{"compound": "SrCuSF", "space_group": "P4/nmm", "method": "r2SCAN + SOC", "spin splitting of the valence band [meV]": 0.00, "linear spin-splitting coefficient for holes [eV Å]": 0.00, "spin-splitting energy ΔE (CB) [meV]": 0.00, "conduction-band spin-splitting coefficient α [eV Å]": 0.00}
{"compound": "Fr2RbHg2F7", "space_group": "I4/mmm", "method": "r2SCAN + SOC", "spin splitting of the valence band [meV]": 0.00, "linear spin-splitting coefficient for holes [eV Å]": 0.00, "spin-splitting energy ΔE (CB) [meV]": 0.00, "conduction-band spin-splitting coefficient α [eV Å]": 0.00}